* anatase TiO2, Ni on the Ti site (Ni_Ti), net magnetization 1 μB (q = -1), 2 μB (q = -2): r2SCAN (remark: the host also self-traps holes; such energies were too low in their lab check) vertical emission energy if radiative (hole capture at charge -2) 0.32 eV, vertical photoionization energy (hole release from charge -1) 2.28 eV